Calculated properties

RPBE run on C at the Σ11 STGB (boundary plane (113), tilt axis [11̄0]) in fcc Rh, 1.19 solute atoms per nm² (remark: the same calculation in r2SCAN missed its lab check) finished: segregation energy from its most stable site in bulk Rh (negative if bound) (most stable site) = -0.23 eV